First-principles data

| formula | symmetry | system | functional | remark | ionization energy [eV] |
|---|---|---|---|---|---|
| Rb3CoSe3 | Cmce | (100) facet | r2SCAN+rVV10 | - | 3.6 |
| Cs2GeSe3 | C2/m | (11-1) surface | r2SCAN | - | 4.4 |
| ScBO3 | Cmcm | (110) facet | r2SCAN | - | 6.9 |
| NaAl5ON5H | C2/m | (100) facet | r2SCAN | - | 2.9 |
| AgMgGaTe3 | Cm | (010) surface | r2SCAN+rVV10 | - | 5.4 |
| Hf11N15 | C2/m | (100) surface | r2SCAN | - | 4.6 |
| InGaN2 | P-4m2 | (118) surface | r2SCAN | - | 5.5 |
| BiTeSe | C2/m | (20-1) facet | r2SCAN+rVV10 | - | 5.1 |
| Bi6Al5IrTe6O36 | P321 | (10-12) surface | r2SCAN | - | 6.1 |
| 2H delafossite CuCoO2 | - | (10-10) facet, no spin | r2SCAN+U | - | 5.4 |
| RaCN2 | R-3m | (01-12) facet | r2SCAN+rVV10 | - | 3.9 |
| LiCaAlN2 | Pmc2_1 | (010) facet | r2SCAN | - | 2.7 |
| β-SnWO4 | - | (201) facet | r2SCAN | - | 6.6 |
| CaPb2S3 | Immm | (001) facet | r2SCAN+rVV10 | - | 4.6 |
| Ca10As2S7 | Cmc2_1 | (130) facet | r2SCAN | - | 3.6 |
| PtSn2Se2 | Pca2_1 | (010) facet | r2SCAN+rVV10 | - | 4.8 |
| AgCu2VTe4 | P-42m | (001) facet | r2SCAN | - | 4.3 |
| LiNd3SiS7 | P6_3 | (10-10) facet | r2SCAN | 4f levels left out | 5.7 |
| AcTaO4 | P2_1/c | (110) facet | r2SCAN | - | 7.0 |
| LaP | P6_3/mmc | (11-24) facet | r2SCAN | - | 3.7 |
| Cd2TiSn2O8 | C2/m | (100) facet | r2SCAN | - | 5.9 |
| RbK2VO4 | Pnma | (011) surface | r2SCAN | - | 5.5 |
| RbAuSe | Cmcm | (100) facet | r2SCAN+rVV10 | - | 4.4 |
| Sn4GeO5 | P4/n | (001) facet | r2SCAN | - | 4.6 |
| Cs2HfO3 | Cmcm | (110) surface | r2SCAN+rVV10 | - | 3.3 |
| Mg2Ni2Ta2O9 | P-3c1 | (0001) facet | r2SCAN+U | - | 5.9 |
| La2O2(O2) | C2/m | (11-1) facet | r2SCAN | - | 5.0 |
| LaCu3Se3 | Pnma | (010) facet | r2SCAN+rVV10 | - | 5.2 |
| CaBe2As2 | P-3m1 | (01-11) surface | r2SCAN+rVV10 | - | 3.9 |
| Cs2AgVS4 | Fddd | (011) surface | r2SCAN | - | 4.4 |
| NaSr2LaMg4Be4Al8N16 | I-4 | (210) surface | r2SCAN | - | 3.6 |
| RbZnH2 | P4/mbm | (111) surface | r2SCAN+rVV10 | - | 2.6 |